{"compound": "Sc3GaAlN5", "space_group": "R3m, #160", "system": "+3% uniaxial strain along [0001]", "method": "DFT (r2SCAN)", "mean transverse strain ε_trans [%]": -0.687}
{"compound": "3R-TaS2", "space_group": "R3m, #160", "system": "-2% uniaxial strain along [0001]", "method": "r2SCAN+D3(BJ)", "mean transverse strain ε_trans [%]": 0.053}
{"compound": "In7PAs6", "space_group": "R3m, #160", "system": "+2% uniaxial strain along [11-20]", "method": "DFT (r2SCAN)", "mean transverse strain ε_trans [%]": -0.551}
{"compound": "Sc3RuAg2", "space_group": "P4/mmm, #123", "system": "-1% uniaxial strain along [001]", "method": "DFT (r2SCAN)", "mean transverse strain ε_trans [%]": 0.299}
{"compound": "NaLiBe2Sb2", "space_group": "P-3m1, #164", "system": "+1.2% uniaxial strain along [11-20]", "method": "DFT-PBEsol", "mean transverse strain ε_trans [%]": -0.276}
{"compound": "Ti6O", "space_group": "P-31m, #162", "system": "+1% uniaxial strain along [11-20]", "method": "DFT (r2SCAN)", "mean transverse strain ε_trans [%]": -0.305}
{"compound": "TaVWRu", "space_group": "P4mm", "system": "-1.5% uniaxial strain along [110]", "method": "DFT (r2SCAN)", "mean transverse strain ε_trans [%]": 0.514}
{"compound": "BaIrRhO6", "space_group": "P312, #149", "system": "-1% uniaxial strain along [0001]", "method": "DFT (r2SCAN)", "mean transverse strain ε_trans [%]": 0.152}
{"compound": "Mg3BN3", "space_group": "P4/mmm, #123", "system": "-1.2% uniaxial strain along [110]", "method": "DFT (r2SCAN)", "mean transverse strain ε_trans [%]": 0.377}
{"compound": "Ta2MoSe4Te2", "space_group": "P3m1, #156", "system": "-2.4% uniaxial strain along [11-20]", "method": "rVV10", "mean transverse strain ε_trans [%]": 0.516}
{"compound": "CuAl2-type FeGe2", "system": "-2.4% uniaxial strain along [001]", "method": "DFT (r2SCAN)", "mean transverse strain ε_trans [%]": 0.353}
{"compound": "MgScNO", "space_group": "P4/mmm, #123", "system": "+2.4% uniaxial strain along [001]", "method": "DFT (r2SCAN)", "mean transverse strain ε_trans [%]": -0.521}